Calculated properties

formula  space group  system  theory  remark  result
GaP  No. 216  Te substituting for P at the (110) antiphase boundary, after in-plane rigid-body translation from the ideal structure, charge state +1, relative to the same site in the bulk  r2SCAN (VASP)  not checked against measurements; the reference site may not be converged  site energy (1.0 Å from the fault's middle, beside 1 P and 3 Ga) 0.282 eV; site energy (2.9 Å from the fault's middle, beside 4 Ga) 0.061 eV; site energy (4.8 Å from the fault's middle, beside 4 Ga) -0.012 eV; site energy (6.8 Å from the fault's middle, beside 4 Ga) 0.060 eV
Ru (0001), bare  -  reaction BuPO3H2 → O2P(OH)Bu* + H* (by O-H scission; BuPO3H2 = butylphosphonic acid), 1.01 nm² of surface per supercell  RPBE//r2SCAN+rVV10  not checked against measurements  reaction energy (from the separated reactants to the adsorbed products) -0.70 eV
F at the bcc Mo Σ11 (332)[11̄0] symmetric tilt boundary  -  X_Mo substitutional at the GB, distance to GB plane 1.4 Å, one X atom per 0.93 nm²  r²SCAN  this method missed its lab check  segregation energy from a substitutional site in bulk Mo (negative if bound) -1.47 eV
YGa₆  No. 125  DFT-r2SCAN optimised crystal structure  HSE06 + Boltzmann transport with a constant mean free path  the same calculation in r2SCAN missed its lab check; so anisotropic that a polycrystal's value can lie far from the mean  ordinary weak-field Hall coefficient at 295 K (negative if electron-like) (field along a) -5.19 ×10⁻¹⁰ m³/C; ordinary weak-field Hall coefficient at 295 K (negative if electron-like) (field along c) 0.577 ×10⁻¹⁰ m³/C; ordinary weak-field Hall coefficient at 295 K (negative if electron-like) (averaged over directions) -3.27 ×10⁻¹⁰ m³/C
amorphous HfO2 with 6.7 OH per nm²  -  reaction Hf(NMe2)4 → HfC8H24N4(H)* (in which the surface's O-H bond parts, with what it took from the surface in brackets; Hf(NMe2)4 = tetrakis(dimethylamido)hafnium) at a full inhibitor layer of 3-hexyne (bound by hexyne + H* → C6H11*; 2.5 per nm²), 1.19 nm² cell  ωB97M-V//r2SCAN+rVV10  not checked against measurements; one patch of a glass that a learned potential made  transition-state energy (relative to the separated reactants) 0.14 eV; activation barrier (from the adsorbed state) 0.99 eV; shift of the transition-state energy by the inhibitor (inhibited less uninhibited surface, each at its best site) 2.78 eV
Pca2₁ Hf₀.₂₅Zr₀.₇₅O₂ with 12.5% Y on cation sites, compensated by vacancies on 3.12% of O sites  -  zero stress, single Zr₂₁Hf₇Y₄O₆₂ SQS, single domain, axis 1 ∥ long axis, axis 3 ∥ P (fluorite reference)  HSE06  not checked against measurements; a more distorted form of the stress-free polar phase is lower  elastic constant C44 65 GPa; elastic constant C55 61 GPa; elastic constant C66 97 GPa
first intermediate in the aqueous cleavage of the Si-N bond of Si(NH2)3-NHSiH3 (a cluster model of silicon nitride) by water (helped by ethylenediamine)  -  3 further explicit waters, etchant at 1 mol/L, associative path; at this point: adduct  ωB97M-V/SMD//B3LYP-D4  -  Si-N Wiberg bond order (bond to the leaving group) 0.74; intrinsic atomic orbital charge on the central Si 1.69 e; intrinsic atomic orbital charge on the leaving N -1.17 e; Si-O Wiberg bond order (new bond) 0.32
otherwise H-covered Si(111)  -  reaction GeH4(g) → GeH3* + H* (dissociative adsorption) at two neighbouring top atoms (bare Si and bare Si), 1.15 nm² cell  transition-state theory on RPBE//r2SCAN+rVV10  r2SCAN+rVV10 missed its lab check on barriers  log10 of the rate of crossing the barrier in s⁻¹ (from the gas at 1 Torr, per free site, 400 °C) 1.5; log10 of the rate of crossing the barrier in s⁻¹ (from the gas at 1 Torr, per free site, 600 °C) 1.9; log10 of the rate of crossing the barrier in s⁻¹ (from the gas at 1 Torr, per free site, 800 °C) 2.2; log10 of the rate of crossing the barrier in s⁻¹ (from the gas at 1 Torr, per free site, 1000 °C) 2.4
TaC  No. 225  N interstitial defect, lowest-energy site, N coordinated by 1 C  r²SCAN  -  vibrational energy ħω of N in the fixed host (lowest of three modes) 85 meV; vibrational energy ħω of N in the fixed host (middle of three modes) 85 meV; vibrational energy ħω of N in the fixed host (highest of three modes) 111 meV
glassy HfOF₂  -  ligand transfer F* + SiCl4 → Cl* + SiFCl3, which hands Cl to a top Hf atom (originally bonded to 6 F), periodic surface cell, 1.39 nm² in area  r2SCAN+rVV10  one site of one small amorphous model  Cl-Hf distance at the transition state (a bond that the reaction forms) 2.59 Å; Si-F distance at the transition state (a bond that the reaction forms) 1.75 Å; Si-Cl distance at the transition state (a bond that the reaction breaks) 2.29 Å; F-Hf distance at the transition state (a bond that the reaction breaks, shorter of two) 2.21 Å; F-Hf distance at the transition state (a bond that the reaction breaks, longer of two) 3.85 Å; lower bound on the transition state's imaginary frequency 59 cm-1
aqueous [Fe(CN)6]⁴⁻  -  octahedral, singlet, ligand bound by 6 C; ligand, in any protonation state: cyanide  ωB97M-V/SMD//B3LYP-D4 with 12 explicit outer waters  -  total intrinsic atomic orbital charge on the outer waters -0.76 e
amorphous SiO₂ with 4.1 OH/nm²  -  inhibitor layer of benzotriazole (bound by benzotriazole + OH* → C6H4N3* + H2O), 1.45 nm² of surface per supercell  ωB97M-V//r2SCAN+rVV10  r2SCAN+rVV10 missed its lab check on layers' densities and losses; one patch of a glass that a learned potential made; the slab has a lower form  reaction energy per added molecule (from 0 to 0.7 per nm²) 0.16 eV; reaction energy per added molecule (from 0.7 to 1.4 per nm²) 0.16 eV
amorphous In-Ga-Zn-O (In:Ga:Zn = 10:1:1)  -  In atom (bonded to 4 O and 2 H; to 5 O without the defect; 1.88 Å from the defect) at an O vacancy holding two H (charge 0; as two H on metals; the missing O was bonded to 4 In; nearest metals In at 2.1 Å, In at 2.2 Å, In at 2.3 Å, In at 2.3 Å and In at 3.4 Å)  LAK on r2SCAN geometries  such values missed their lab check, which had only other elements; a learned potential made the glass  quadrupole coupling C_Q of ¹¹⁵In -132 MHz
InGaZnO₄ (amorphous, low density, 4.75 g/cm³)  -  In atom (with a share of the trapped electrons; neighbours O at 2.16, 2.34 and 2.46 Å; nearest metal Zn at 2.99 Å; 2.49 Å from the defect) at interstitial H (charge -1; as a hydroxyl; nearest metals Ga at 2.4 Å, In at 2.5 Å, In at 2.6 Å, In at 2.8 Å and Ga at 3.0 Å)  r²SCAN  not checked against measurements; a learned potential made the glass; it may ionize in a larger cell; metals trap two of the electrons, and in HSE06 such forms are almost never as stable as charge +1; without the cell's charged background, about 0.2 eV higher per unit of positive charge; with the core hole its sign may differ  initial-state In 1s binding-energy shift (relative to its element's mean in the defect-free film) -0.42 eV; initial-state In 1s binding-energy shift (relative to the same atom without the defect) -0.61 eV
C₂H₆* on Rh(111)  -  -  r2SCAN+rVV10//rev-vdW-DF2  the same calculation in rev-vdW-DF2 missed its lab check on binding energies; the slab's lower magnetic state isn't used  harmonic free energy of adsorption at 10 Pa (200 °C) 0.55 eV; harmonic free energy of adsorption at 10 Pa (300 °C) 0.74 eV; harmonic free energy of adsorption at 10 Pa (400 °C) 0.93 eV
amorphous In-Ga-Zn oxide (In:Ga:Zn = 4:2:3)  -  O atom (bonded to 1 In and 2 Ga; 2.59 Å from the defect) at interstitial H (charge +1; as a hydroxyl; nearest metals Ga at 2.4 Å, In at 2.7 Å, Ga at 2.8 Å, In at 2.8 Å and In at 2.8 Å)  r²SCAN  such values missed their lab check; a learned potential made the glass  quadrupole coupling C_Q of ¹⁷O 5.97 MHz; field-gradient asymmetry η 0.14